Computed values

| Formula | Space group | Method | Result |
|---|---|---|---|
| Ni3Sb | Pm-3m | r²SCAN | mean Bader charge (Ni) -0.10 e; mean Bader charge (Sb) 0.30 e |
| MgRh2Al2 | P4/mbm | r²SCAN | plasma frequency 5.29 eV; rms Fermi velocity 7.43 ×10⁵ m/s; resistivity times mean free path 13.5 ×10⁻¹⁶ Ω m²; lowest plasma frequency 4.38 eV; highest plasma frequency 5.70 eV; resistivity times mean free path along best axis 12.2 ×10⁻¹⁶ Ω m² |
| TaP4 | C2/c | r²SCAN | volume 17 Å³/atom |
| GaSn2Bi | R3m, no. 160 | r2SCAN+rVV10 | shear modulus 16.0 GPa; Young's modulus 43.6 GPa; Poisson ratio 0.36; density 7.81 g/cm³; hydrostatic bulk modulus 51.3 GPa; universal anisotropy index 1.2 |
| CuMn5Cl12 | C2/m | r2SCAN+U+rVV10 | mean Bader basin volume (Cu) 10.6 Å³; mean Bader basin volume (Mn) 11.2 Å³; mean Bader basin volume (Cl) 28.1 Å³ |
| TiPd9Te2 | P4/mmm, no. 123 | r²SCAN | mean interband ε2 from 800 to 2500 nm 39 |
| In2Po5 | C2/m | r2SCAN+rVV10 | energy above hull 0.0 meV/atom; cohesive energy 2.71 eV/atom; density 8.14 g/cm³; formation energy with spin-orbit coupling -0.149 eV/atom |
| ZnN2H4Te | P21, no. 4 | r2SCAN+rVV10 shifted to the HSE06 gap | refractive index at long wavelengths 2.15; electronic permittivity 4.62; refractive index at 589 nm 2.26; birefringence at long wavelengths 0.235; birefringence at 589 nm 0.303; Abbe number 15 |
| Ag3BiTe4 | Pmn21, no. 31 | HSE | calculated band gap 0.0 eV |
| Zr3Fe4Ge4 | Immm, no. 71 | r²SCAN | net magnetic moment 0.0 μB/atom |
| ZrAg2Zn3 | P4/mmm | r²SCAN | interband ε2 (3 eV) 11; interband ε2 (5 eV) 5.9 |
| Mg3FePd12 | P4/mmm, no. 123 | r²SCAN | net magnetic moment 0.3 μB/atom |